[PET-OMAD-S (machine-learned potential)] GaIn2P3 (space group P3m1, no. 156): volume per atom = 24 Å³ per atom
[r²SCAN] In4Al2P5Sb (space group Cm): volume per atom = 25 Å³ per atom
[PBE+D3(BJ)] AlB3P4 (space group Imm2): volume per atom = 17 Å³ per atom
[PBEsol+D3] ordered ZnTe0.25Se0.75 (space group P-43m, no. 215): volume per atom = 24 Å³ per atom
[EAM (force field)] Co6WTa (space group P-6m2, no. 187): volume per atom = 12 Å³ per atom
[r²SCAN] NbMo5N6 (space group C2/m), +3% uniaxial strain along [001]: volume per atom = 10 Å³ per atom
[PET-OMat-S (machine-learned potential)] Ge5Si7 (space group P3m1, no. 156), (10-10)-plane biaxial strain: -0.5%: volume per atom = 22 Å³ per atom
[LDA] ordered SrHf0.5Ti0.5O3 (space group P4/mmm, no. 123): volume per atom = 13 Å³ per atom